Computed values

orthorhombic GaAl₂YN₄ [Pmm2] / r2SCAN+rVV10 / directionally averaged hole effective mass (harmonic mean) 1.552 m₀
trigonal ordered Cd₀.₇₅Zn₀.₂₅Se₀.₅Te₀.₅ [P3m1] / GLLB-SC / directionally averaged hole effective mass (harmonic mean) 0.261 m₀
MgZn5Te2Se4 [Cm] / LDA / directionally averaged hole effective mass (harmonic mean) 0.276 m₀
trigonal SrSiSO₆ [P312] / HSE06 (remark: doubtful) / directionally averaged hole effective mass (harmonic mean) 4.809 m₀
trigonal Mg₅CaP₄ [P3̄m1] / r2SCAN+SOC / directionally averaged hole effective mass (harmonic mean) 0.361 m₀
rhombohedral In₄ZnP₄S [R3m] / PBEsol / directionally averaged hole effective mass (harmonic mean) 0.158 m₀
tetragonal InBiO₂S [P4mm] / PBEsol (remark: doubtful: two programs disagree under PBEsol) / directionally averaged hole effective mass (harmonic mean) 1.094 m₀
monoclinic AgYCa₂Se₄ [P2/m] / PBEsol / directionally averaged hole effective mass (harmonic mean) 0.492 m₀ / polycrystalline shear modulus in the Voigt-Reuss-Hill approximation 28.55 GPa / E_Hill 73.99 GPa / polycrystalline Poisson's ratio ν (Hill average) 0.296 / longitudinal sound velocity v_l (polycrystalline) 4.396 km/s / polycrystalline transverse sound velocity 2.367 km/s
orthorhombic OsSb₄ [C222₁] / r2SCAN (remark: doubtful) / directionally averaged hole effective mass (harmonic mean) 0.665 m₀
trigonal ordered ZnS₀.₂₅Se₀.₂₅Te₀.₅ [P3m1] / PBEsol / directionally averaged hole effective mass (harmonic mean) 0.221 m₀ / polycrystalline shear modulus in the Voigt-Reuss-Hill approximation 26.22 GPa / E_Hill 68.37 GPa / elastic stiffness constant C11 94.30 GPa / elastic stiffness constant C12 41.85 GPa
trigonal PtAgNaBr₆ [P312] / r2SCAN (remark: doubtful) / directionally averaged hole effective mass (harmonic mean) 1.601 m₀
rhombohedral Bi₃GaAl₂Rb₃H₃ [R3] / TASK (remark: doubtful) / directionally averaged hole effective mass (harmonic mean) 0.148 m₀